HSE06+D3(BJ) run on LuHCl (space group R3̄m), 2D slab, 1 layer finished: near-Fermi-level density of states (DOS, window half-width ≈ 0.2 eV) = 0.113 states/eV per atom
DFT (PBEsol) run on B19 WIr (space group Pmma), (001) slab, 19.2 Å film finished: near-Fermi-level density of states (DOS, window half-width ≈ 0.2 eV) = 0.722 states/eV per atom
r2SCAN meta-GGA run on La3Bi7 (space group Cmmm), (010) surface, 13.1 Å film finished: near-Fermi-level density of states (DOS, window half-width ≈ 0.2 eV) = 0.516 states/eV per atom
r2SCAN meta-GGA run on VPd (space group P4/nmm), (100) surface, 4.6 Å film finished: near-Fermi-level density of states (DOS, window half-width ≈ 0.2 eV) = 0.617 states/eV per atom
r2SCAN meta-GGA run on PdCuSn (space group I4/mmm), (001) slab, 13.5 Å film (remark: doubtful) finished: near-Fermi-level density of states (DOS, window half-width ≈ 0.2 eV) = 0.544 states/eV per atom
HSE12 run on Pd2Au2Bi, (100) film, about 14 Å thick (on the ordered crystal's own axes) finished: near-Fermi-level density of states (DOS, window half-width ≈ 0.2 eV) = 0.333 states/eV per atom
r2SCAN meta-GGA run on BaLaPd₂Ga₂ (space group P3̄m1) finished: near-Fermi-level density of states (DOS, window half-width ≈ 0.2 eV) = 0.676 states/eV per atom
r2SCAN+rVV10 run on Ir₃Pt (space group R3̄m), (112̄0) slab, 8.2 Å film finished: near-Fermi-level density of states (DOS, window half-width ≈ 0.2 eV) = 1.180 states/eV per atom
SOGGA run on Au₄Cu (space group I4/mmm) finished: near-Fermi-level density of states (DOS, window half-width ≈ 0.2 eV) = 0.279 states/eV per atom
HISS run on TaSiP (space group P4/nmm), (100) slab, 10.2 Å film finished: near-Fermi-level density of states (DOS, window half-width ≈ 0.2 eV) = 0.156 states/eV per atom
DFT-LDA run on Fe₂Pd₃Au (space group P4/mmm), (110) slab, 3.9 Å film finished: near-Fermi-level density of states (DOS, window half-width ≈ 0.2 eV) = 0.985 states/eV per atom, near-EF spin polarization = -66.99 %, highest spin magnetic moment among all atomic sites = 3.253 μ_B
DFT (PBEsol) run on GdOs₂Si₂ (space group I4/mmm), (100) slab, 4.1 Å film finished: near-Fermi-level density of states (DOS, window half-width ≈ 0.2 eV) = 0.978 states/eV per atom, near-EF spin polarization = 7.22 %